1. BiGaO<sub>4</sub> (P2/c, No. 13): r2SCAN bulk modulus 174 GPa
2. LiBeP (P4/nmm, No. 129): the study of doping limits (r²SCAN, against HSE06's band edges) CBM energy minus n-type Fermi-level pinning energy 0.35 eV, p-type Fermi level limit above E<sub>v</sub> -0.68 eV
3. HfCuSiAs (P4/nmm, No. 129), compare: mixture: BEEF-vdW against the same mixture relaxed again E(compound) − E(competing-phase mixture) in BEEF-vdW -13 meV atom⁻¹
4. TiSi<sub>2</sub>O<sub>6</sub> (C2, No. 5): r2SCAN shear modulus of elasticity 26 GPa, Young's modulus 57 GPa
5. AgIn<sub>3</sub>Sb<sub>2</sub>Te<sub>2</sub> (Cmm2, No. 35): a fit to the RPA's screening (on r²SCAN's bands) reciprocal screening length 1.12 Å⁻¹
6. cubic magnesium nitride, spin-paired calculation: r²SCAN+rVV10 V/N 12.2 Å^3/atom
7. TiNiZn<sub>2</sub> (F-43m, No. 216): r2SCAN total magnetic moment per atom 0.00 μB per atom
8. Bi<sub>4</sub>Si<sub>5</sub>O<sub>14</sub>(AsO<sub>4</sub>) (Pm, No. 6): HSE06 (remark: the magnetic order is undecided) site magnetic moment (max.) 0.18 μB, J<sub>s</sub> 0.03 T, energy gain of the FM state over the most stable alternative spin configuration 0.0 meV per magnetic atom